DFT results

MoNBr$_{2}$* + H* → MoNBr* + HBr* on the Mo/N-terminated β-Mo$_{2}$N(001) surface / optB88-vdW//rev-vdW-DF2 (remark: this method puts whole depositions too far uphill) / energy of reaction with all species adsorbed separately: 1.71 eV
otherwise H-covered Si(110), reaction Ge2H6(g) → Ge2H5* + H* (dissociative adsorption) at two top atoms that face each other across a trough (bare Si and bare Si), 1.25 nm² cell / HSE06-D3(BJ)//r²SCAN+rVV10 (remark: r2SCAN+rVV10 missed its lab check on barriers; a barrierless path may exist) / ΔE‡ (from the adsorbed state): 0.08 eV / apparent barrier referenced to separated reactants: -0.45 eV / reverse reaction barrier: 2.41 eV / energetic span of the reaction path (largest rise from any state to a later one): 0.08 eV
P atom occupying an Ti site in amorphous TiB$_{2}$, mean over sites / RPBE on r²SCAN geometries (remark: not checked against measurements; a learned potential made the glass; some hops differ from the host atom's; only 2 sites gave a value; sites were chosen for an easy hop of the host's atom) / dopant–vacancy pair binding energy, adjacent Ti vacancy, positive if attractive: 0.18 eV
amorphous indium gallium oxide with an atomic In:Ga ratio of 1:2, O atom (bonded to 1 In and 2 Ga; 2.77 Å from the defect) at an O vacancy holding two H (charge 0; as two H on metals; the missing O was bonded to 1 In and 2 Ga; nearest metals Ga at 2.0 Å, Ga at 2.2 Å, In at 2.3 Å, Ga at 2.8 Å and Ga at 3.5 Å) / HSE06 on r²SCAN geometries (remark: such values missed their lab check; a learned potential made the glass) / ¹⁷O C_Q: 4.94 MHz
Ir (Fm$\bar{3}$m, #225), cleavage through a sheet of Be on Ir sites in the (111) plane, 3.91 Be per nm² or 1 per 4 primitive cells of the plane, neutral cell, cut between atomic planes 2.22 Å apart / r2SCAN / decohesion energy without relaxation at a separation of 0.25 Å beyond the equilibrium interplanar spacing: 0.542 J/m^2 / decohesion energy without relaxation at a separation of 0.45 Å beyond the equilibrium interplanar spacing: 1.344 J/m^2 / decohesion energy without relaxation at a separation of 0.65 Å beyond the equilibrium interplanar spacing: 2.169 J/m^2 / decohesion energy without relaxation at a separation of 0.9 Å beyond the equilibrium interplanar spacing: 3.056 J/m^2 / decohesion energy without relaxation at a separation of 1.4 Å beyond the equilibrium interplanar spacing: 4.227 J/m^2 / decohesion energy without relaxation at a separation of 2.2 Å beyond the equilibrium interplanar spacing: 4.983 J/m^2
reaction Rh(C2H4)2(acac)(g) + 47/6 O3(g) → Rh(s) + 9 CO2(g) + 15/2 H2O(g), acac: acetylacetonate / r²SCAN+rVV10//rev-vdW-DF2 (remark: this method missed its lab check, putting depositions too far uphill) / reaction energy without zero-point or thermal corrections: -62.74 eV / Gibbs reaction energy at 200 °C, all gases at 1 bar each: -67.48 eV / Gibbs reaction energy at 300 °C, all gases at 1 bar each: -68.53 eV / Gibbs reaction energy at 400 °C, all gases at 1 bar each: -69.55 eV
monoclinic ZrO$_{2}$ (P2$_{1}$/c, #14), Se substituting for O, charge +1, spin 1/2, on the O site with 3 Zr at a mean 2.09 Å, about C1 symmetry, nucleus: Zr with 6 O at 2.03 to 2.25 Å and 1 Se at 2.95 Å, 2.95 Å from the atom with the most spin / DD-PBE0 on HSE06 geometries (remark: this charge is never the stable one; the isotropic part lacks core polarization) / anisotropic component (A∥ − A$_{iso}$)/2 of the ⁹¹Zr hyperfine tensor: -2.85 MHz
short-circuited capacitor of tetragonal P4mm PbZr$_{0.5}$Ti$_{0.5}$O$_{3}$(001) with TiN(001) electrodes, 16 cation planes thick, ending in (Zr,Ti)O2 below and PbO above, ordered alloy, rock-salt TiN strained to fit the film, abrupt single-domain model, polarized away from the top interface / PBEsol on r²SCAN+rVV10 geometries (remark: the same calculation in HSE06 missed its lab check; the electrode is strained by up to 5.5%; sensitive to spin; carriers spilled into the film in r2SCAN+rVV10, so barriers and fields reflect a pinned band edge, not the interface; electrons in the film probably pin an interface's barrier) / n-type SBH (polarization away from the interface): 0.04 eV / electron SBH at the interface on the head side of the polarization vector: -0.29 eV / E$_{F}$ − E$_{V}$ at the interface that the polarisation points away from: 2.35 eV / hole barrier Φ$_{h}$ at the interface with positive bound polarization charge: 2.68 eV